Calculated properties

Pd6CuIn5 (C2/m), neutral In vacancy (site 1 of 3), 24-atom cell, from the pure elements by PET-OMat-S (machine-learned potential) -> E<sub>form</sub> 1.63 eV
MoOCl<sub>3</sub> (P2<sub>1</sub>/c), Nb<sub>Mo</sub> center, 1 out of 8 by LDA -> net μ<sub>spin</sub> per cell 7 μ_B, maximum spin magnetic moment on a single atom 0.777 μ_B